Simulation summary

Calculations on the initial uptake of (benzene)(1,3-cyclohexadiene)ruthenium with no inhibitor on clean Ru(0001) vs. amorphous Al2O3 with 7.2 OH/nm² (precursor pressure of 10 Pa) with transition-state theory on rev-vdW-DF2//r2SCAN+rVV10 (no better than guessing on published processes) (remark: this method missed its lab check on sticking probabilities; first steps on ideal surfaces, not a film's selectivity; one patch of a glass that a learned potential made; the limits are for a further step that takes 1 s or no time; the slab has a lower form; this approach missed its lab check on selectivity; uptake on Al2O3 may be too low; uptake on Ru(0001) may be too high) yield a upper limit of log10 of the uptake rate on Ru(0001) over that on Al2O3 (150 °C) of 9.8, a upper limit of log10 of the uptake rate on Ru(0001) over that on Al2O3 (250 °C) of 11.6 and a upper limit of log10 of the uptake rate on Ru(0001) over that on Al2O3 (350 °C) of 12.8.